Within transition-state theory on optB88-vdW//r²SCAN+rVV10, the reaction Ge-H* + MoCl5 → Ge-Cl* + MoHCl4 on H-terminated Si0.5Ge0.5(100)-(2×1) (one H per dimer atom) (cell footprint 1.22 nm², gas pressure set to 10 Pa) (remark: r2SCAN+rVV10 missed its lab check on sticking probabilities; one random arrangement of the alloy; with estimated vibrations) is found to have a log10[k(250 °C)/s⁻¹] for the adsorbed precursor state reacting of 6.2.